Relaxed structures from a DFT study of these cases:
- tricarbonyl(trimethylenemethane)ruthenium adsorbed on bare tetragonal W2N(001), of the β-Mo2N type
- the reaction Ru(tmm)(CO)3 → C7H5O3Ru* + H* (by C-H scission, on the surface's metal atoms; Ru(tmm)(CO)3 = tricarbonyl(trimethylenemethane)ruthenium) on bare tetragonal W2N(001), of the β-Mo2N type
- the reaction Ru(tmm)(CO)3 → Ru(tmm)(CO)2* + CO* (Ru(tmm)(CO)3 = tricarbonyl(trimethylenemethane)ruthenium) on bare tetragonal W2N(001), of the β-Mo2N type

They can include metastable forms and reference structures, such as a clean host or a free molecule. Learned potentials proposed many of the starting structures, and made any amorphous part.

A slab (C7H6N32O3RuW64), relaxed in r2SCAN+rVV10 with the first 48 atoms held:
113
Lattice="12.1025 0 0 0 12.1025 0 0 0 27.5" pbc="T T F"
W 3.026 0 6
W 9.077 0 6
W 0 3.026 6
W 6.051 3.026 6
W 3.026 6.051 6
W 9.077 6.051 6
W 0 9.077 6
W 6.051 9.077 6
N 4.538 1.513 6.143
N 10.59 1.513 6.143
N 1.513 4.538 6.143
N 7.564 4.538 6.143
N 4.538 7.564 6.143
N 10.59 7.564 6.143
N 1.513 10.59 6.143
N 7.564 10.59 6.143
W 0 0 6.286
W 6.051 0 6.286
W 3.026 3.026 6.286
W 9.077 3.026 6.286
W 0 6.051 6.286
W 6.051 6.051 6.286
W 3.026 9.077 6.286
W 9.077 9.077 6.286
W 1.513 1.513 7.96
W 7.564 1.513 7.96
W 4.538 4.538 7.96
W 10.59 4.538 7.96
W 1.513 7.564 7.96
W 7.564 7.564 7.96
W 4.538 10.59 7.96
W 10.59 10.59 7.96
N 3.026 0 8.103
N 9.077 0 8.103
N 0 3.026 8.103
N 6.051 3.026 8.103
N 3.026 6.051 8.103
N 9.077 6.051 8.103
N 0 9.077 8.103
N 6.051 9.077 8.103
W 4.538 1.513 8.246
W 10.59 1.513 8.246
W 1.513 4.538 8.246
W 7.564 4.538 8.246
W 4.538 7.564 8.246
W 10.59 7.564 8.246
W 1.513 10.59 8.246
W 7.564 10.59 8.246
W 2.981 3.032 10.002
N 1.508 7.587 10.039
N 1.486 1.525 10.071
N 7.583 1.486 10.062
W 9.094 3.021 10.111
N 4.51 4.516 10.135
N 10.601 4.559 10.056
W 12.09 6.092 10.099
N 7.549 7.551 10.078
W 3.014 9.049 10.076
W 9.084 9.088 10.118
N 4.529 10.565 10.087
N 10.596 10.579 10.082
W 6.087 12.052 10.144
W 0.014 0.004 10.174
W 6.047 6.038 10.179
W 9.094 0.013 10.345
W 12.039 2.967 10.329
W 6.144 3.122 10.26
W 3.047 6.072 10.327
W 9.08 6.062 10.326
W 2.911 11.988 10.272
W 6.046 9.086 10.351
W 12.097 9.057 10.355
W 4.504 1.574 11.878
W 10.594 1.535 11.996
W 7.589 4.49 11.969
W 1.516 4.599 11.965
W 4.47 7.508 12.004
W 10.525 7.607 11.963
W 1.605 10.564 12.015
W 7.555 10.592 11.966
W 1.549 1.3 12.131
W 7.459 1.63 12.102
N 2.947 3.117 12.123
W 10.599 4.502 12.051
W 1.488 7.344 12.099
W 7.639 7.64 12.076
W 10.608 10.584 12.081
W 4.564 10.828 12.117
W 4.752 4.675 12.203
N 3.028 9.043 12.198
N 9.106 3.003 12.309
N 11.913 6.084 12.251
N 6.255 6.153 12.349
N 6.134 0.045 12.358
N 9.088 9.159 12.402
N 12.066 12.053 12.411
C 3.12 0.688 13.425
C 5.432 2.912 13.408
O 6.732 2.74 13.726
O 3.316 11.447 13.669
C 1.759 5.69 13.983
H 1.727 6.852 14.04
C 4.223 5.847 14.111
H 4.137 6.979 14.059
Ru 3.764 2.389 14.303
H 0.869 5.394 14.537
C 2.999 5.234 14.558
H 5.099 5.638 14.725
C 3.012 4.121 15.465
C 4.498 1.588 15.754
H 2.037 3.857 15.87
H 3.774 4.211 16.236
O 5.013 1.052 16.638
